Computed values

PBE0-D3(BJ)/SMD//B3LYP-D4 predicts that the aqueous cleavage of the Si-N bond of Si(NH2)3-NH2 (a cluster model of silicon nitride) by acid hydrolysis with H3O⁺ (4 further explicit waters, etchant at 1 mol/L, associative path) (remark: this method missed its lab check; a structure keeps a stray imaginary mode) has a relative Gibbs energy of intermediate 1 (adduct, 25 °C, separated reactants = 0) of -34.0 kJ/mol.
LAK on r2SCAN geometries gives an O atom (bonded to 2 Ga and 1 Zn; 3.07 Å from the defect) at an O vacancy (charge +2; the missing O was bonded to 1 In, 2 Ga and 1 Zn; nearest metals In at 2.4 Å, Ga at 2.5 Å, Zn at 2.7 Å, Ga at 2.8 Å and Zn at 3.2 Å) in amorphous oxide with a metal composition of In:Ga:Zn = 1:4:1 (remark: such values missed their lab check; a learned potential made the glass; includes a lasting rearrangement of the glass) a nuclear quadrupole coupling constant C_Q of ¹⁷O of 4.33 MHz.
PBEsol ΔSCF on r2SCAN+rVV10 geometries predicts that a surface Ta atom (bonded to H and 10 Ta, and to C and Pt of the adsorbate; level with the adsorbate-free surface's top heavy atom) beside reacted Pt(MeCp)Me3 (split into C8H13Pt (on Ta) and CH3 (on Ta)) on uncovered (110) face of tantalum (adsorbate coverage of 0.81 per nm²) (remark: its lab check passed, but had no case like this; other products may be lower) has a Ta 4f7/2 core-level binding energy (CLBE, Fermi-level reference, aligned to one measured peak) of 21.94 eV and a Ta 4f7/2 binding energy shift relative to the substrate peak of 0.38 eV.
LAK with a full core hole on r2SCAN geometries gives an O atom (neighbours In at 2.15 Å (which has 6 O), In at 2.17 Å (5 O), In at 2.28 Å (6 O), In at 2.37 Å (5 O); 2.5 Å from the defect) at an O vacancy (charge +2; the missing O was bonded to 3 In; nearest metals In at 2.3 Å, In at 2.7 Å, In at 2.8 Å, Zn at 2.9 Å and Zn at 3.0 Å) in amorphous indium zinc oxide with an atomic In:Zn ratio of 2:1 (1 eV broadening, energies calibrated against the measured ZnO peak) (remark: such values missed their lab check; a learned potential made the glass; includes a lasting rearrangement of the glass) an onset energy of the oxygen K-edge NEXAFS spectrum at the 0.25 Mb level of 530.98 eV, an E_centroid (O K-edge XAS, 528–548 eV) of 538.12 eV, a X-ray absorption peak energy E_p (O K edge, 1st of 3 peaks) of 533.7 eV, an O K-edge NEXAFS peak energy (2nd peak out of 3) of 537.6 eV and an O K-edge absorption peak energy (3rd of 3 peaks) of 539.4 eV.
DFT (r2SCAN) gives an In atom (neighbours O at 2.13, 2.13, 2.14, 2.15 and 2.22 Å; nearest metal Ga at 3.10 Å; 2.49 Å from the defect) at an O vacancy with one H 4.0 Å away (charge 0; as H on metal; the missing O was bonded to 4 Zn; the metals nearest to the vacant site are Zn at 1.7 Å, Zn at 1.9 Å, Zn at 2.0 Å, In at 2.5 Å and Zn at 3.2 Å) in amorphous oxide with a metal composition of In:Ga:Zn = 5:1:6 (remark: a learned potential made the glass; it may ionize in a larger cell; this form is never the stable one in HSE06) a s-projected atomic spin population (PAW sphere) of 0.005 electrons, an atomic p spin population (PAW sphere) of 0.003 electrons and an atomic d spin population ρ_d within the PAW radius of 0.001 electrons.
DFT (r2SCAN) predicts that an O atom (bonded to 3 Ga; 3.19 Å from the defect) at an O vacancy (charge +2; the missing O was bonded to 3 Ga; nearest metals Ga at 1.9 Å, Ga at 1.9 Å, Ga at 2.0 Å, Ga at 3.5 Å and Ga at 3.6 Å) in amorphous indium gallium oxide with an atomic In:Ga ratio of 1:5 (remark: not checked against measurements; a learned potential made the glass; without the cell's charged background, about 0.2 eV higher per unit of positive charge; with the core hole its sign may differ) has an initial-state O 1s core-level shift (CLS) from the mean O binding energy in the defect-free film of 0.05 eV and an initial-state chemical shift of the O 1s XPS binding energy from the same atom's defect-free value of 0.01 eV.
DFT (r2SCAN) predicts that a Zn atom (bonded to 4 O; 3.22 Å from the defect) at an O vacancy holding two H (charge +2; as one H on metal and a hydroxyl; the missing O was bonded to 2 Ga and 1 Zn; nearest metals Ga at 1.8 Å, Ga at 1.9 Å, Zn at 2.6 Å, Zn at 3.2 Å and Ga at 3.4 Å) in amorphous oxide with a metal composition of In:Ga:Zn = 1:3:6 (remark: such values missed their lab check; a learned potential made the glass) has a nuclear quadrupole coupling constant C_Q of ⁶⁷Zn of -27.3 MHz and a quadrupolar asymmetry of 0.87.
DFT (r2SCAN) predicts that a Ga atom (bonded to 4 O; 3.00 Å from the defect) at interstitial H (charge -1; as H on metal; nearest metals Ga at 1.6 Å, Ga at 2.3 Å, Ga at 2.6 Å, Ga at 3.0 Å and Ga at 3.2 Å) in amorphous Ga-Zn oxide (Ga:Zn = 5:1) (remark: not checked against measurements; a learned potential made the glass; usually not the lowest form at this charge; without the cell's charged background, about 0.2 eV higher per unit of positive charge; with the core hole its sign may differ) has an initial-state Ga 1s core-level shift (CLS) from the mean Ga binding energy in the defect-free film of 0.07 eV and an initial-state chemical shift of the Ga 1s XPS binding energy from the same atom's defect-free value of -0.16 eV.